Formula  Case  Functional  Remark  +2/0 CTL referenced to the VBM of amorphous ZrO$_2$ [eV]
interstitial O near the a-ZrO$_2$/a-Al$_2$O$_3$ interface  0.9 Å into the amorphous Al2O3 from interface 1, bonded to 2 Al + 1 Zr at charge +2, bonded to 3 Al at charge -2  TASK  one site in one model; the defect moves or rebonds away from this site; the same calculation in HSE06 missed its lab check  0.52